First-principles data

Calculations on CdZn3Se3Te (P3m1, trigonal) with DFT (PBEsol) yield a lowest optical phonon at the zone centre (negative if imaginary) of 26.76 cm⁻¹.
Calculations on the (11-20) surface of YbZn2As2 (P-3m1) (8.3 Å film) with hybrid DFT (HSE06) yield a calculated band gap of 1.21 eV.
With SevenNet-0+D3(BJ) (machine-learned potential), we obtain for a vanadium dopant on a zinc site (site 2 of 4) in Cd3HgZn4Te8 (R3m, rhombohedral) (site fraction 1/12) a substitution energy of 0.99 eV.
Calculations on Sr3Mg3Ga8 (C2/m, monoclinic) with rSCAN yield a density of states within about 0.4 eV of the Fermi level of 0.285 states/eV per atom.
Calculations on FeCo2Ni (R3m) with DFT (r2SCAN) (remark: doubtful: it includes the strain energy of another functional's geometry) yield a formation energy of 0.01 eV/atom.
With MACE-MPA-0 (machine-learned potential), we obtain for neutral V_Sc in Sc3Zr3FeBi2 (P-62m, hexagonal) (vs. pure elements, 27 atoms/cell) a formation energy of 1.81 eV.
With HLE17, we obtain for Pt_Cu in CuBC4N4 (P-43m, cubic) (site fraction 1/4) a calculated gap between filled and empty levels of 1.591 eV.
With DFT (r2SCAN), we obtain for Ca substituting for Cu in Cu3N (Pm-3m) (1 in 24) a lattice constant a of 3.788 Å, a mean distance from the doped site to its 2 nearest neighbours of 2.335 Å and a change in volume per atom of -0.170 %.
With DFT (PBEsol), we obtain for a (010)-oriented surface of SrAgAl2Si (Imm2, orthorhombic) (6.6 Å thick layer) a calculated band gap of 0.00 eV.
Calculations on neutral V_O in BaFeTeO6 (P312, trigonal) (27-atom simulation cell) with DFT (r2SCAN) (remark: doubtful) yield a net spin moment of the cell of 14 μB and a largest spin moment on one atom of 4.010 μB.
Calculations on a (010)-oriented surface of NaO3 (Imm2, orthorhombic) (10.8 Å thick layer) with DFT (r2SCAN) yield a work function of 5.52 eV.
With DFT (r2SCAN), we obtain for the (010) surface of Ta2NiGe (P21/m) (7.2 Å film) a density of states within about 0.2 eV of the Fermi level of 0.810 states/eV per atom.
With SevenNet-0 (machine-learned potential), we obtain for Ag4Hg2Sn2Se7S (Pm) a volume of 28.7 Å³/atom.
With DFT (PBEsol), we obtain for Y substituting for Ca in Ca2MnNi4Ge3 (C222) (1 in 6) (remark: not the ground state) a density of states within about 0.4 eV of the Fermi level of 0.716 states/eV per atom, a spin polarisation near the Fermi level of -5.02 %, a net spin moment of the cell of 10.86 μB and a largest spin moment on one atom of 3.302 μB.
Calculations on SrNi4O8 (R-3m, rhombohedral) with DFT (LDA) yield a density of states within about 0.4 eV of the Fermi level of 0.690 states/eV per atom, a spin polarisation near the Fermi level of 38.18 % and a largest spin moment on one atom of 0.887 μB.
Calculations on a (11-20)-oriented surface of Mg8LaSb6 (R-3, rhombohedral) (8.1 Å thick layer) with DFT (r2SCAN) yield a work function of 4.08 eV.